Computed values

| Formula | System | Theory | Remark | C_Q (e²qQ/h) of ¹⁷O [MHz] |
|---|---|---|---|---|
| amorphous In-Ga-Zn oxide (In:Ga:Zn = 1:2:1) | O atom (bonded to 1 Ga and 3 Zn at 1.90 to 2.10 Å), defect-free, quenched sample 2 | r2SCAN with semicore states | such values missed their lab check; a learned potential made the glass | 2.27 |
| amorphous In-Zn oxide (In:Zn = 1:5) | O atom (bonded to 1 In and 3 Zn; 2.60 Å from the defect) at an O vacancy holding two H (charge +2; as one H on metal and a hydroxyl; the missing O was bonded to 3 In; nearest metals In at 2.1 Å, In at 2.2 Å, In at 2.9 Å, Zn at 3.5 Å and In at 3.6 Å) | HSE06 on r2SCAN geometries | such values missed their lab check; a learned potential made the glass; the sign means little, as η is near 1 | 2.26 |